DFT results

(11-20)-oriented Mg2InN surface in R-3m, 8.0 Å film | hybrid DFT (HSE06) | calculated E_gap 0.0 eV
(100)-oriented FrCuO2 surface in Cmcm, 11.0 Å film | hybrid DFT (HSE06) | calculated E_gap 2.9 eV
Ti4AuIn3 in P4/mmm, (110) surface, 10.4 Å film | DFT (PBEsol) | calculated E_gap 0.0 eV
Li8Be4Sn3Ge in P-43m | hybrid DFT (HSE06) | calculated E_gap 0.3 eV
Zn3HgGe2Te8 in C2 | DFT (PBEsol) (remark: doubtful: the gap is so narrow that the bands may be crossed or inverted) | calculated E_gap 0.1 eV
(11-20)-oriented La2PdAgGe2 surface in P-6m2, 11.0 Å film | HISS | calculated E_gap 0.0 eV
TaW4 in I4/m, (100) surface, 10.7 Å film | r2SCAN+SOC | calculated E_gap 0.0 eV
NbMoS2Se2 in Cm, free-standing 2D crystal, 1 layer | r2SCAN+D3(BJ) | calculated E_gap 0.0 eV
Mg2ZnCd2HgTe6 in Cm | evGW0@r2SCAN | calculated E_gap 2.0 eV
Hf3Zr2S6Te4 in Cm | HSE06+D3(BJ) | calculated E_gap 0.0 eV
TiVSn in I4/mmm, (001) surface, 21.4 Å film | DFT (PBEsol) | calculated E_gap 0.0 eV
HfTa2Si2 in P4/mbm | hybrid DFT (HSE06) | calculated E_gap 0.0 eV
Ta3Co4Ge2Si2 in Immm | hybrid DFT (HSE06) | calculated E_gap 0.0 eV
Ni4Au2Si7, film, in (001) orientation,, about 8 Å thick, with Co for the outermost Ni | TM | calculated E_gap 0.0 eV
InAlBP3 in Pmn21, (110) surface, 10.5 Å film | HISS | calculated E_gap 1.3 eV
ordered InP0.5Sb0.5 in Amm2 | DFT (r2SCAN) | calculated E_gap 0.0 eV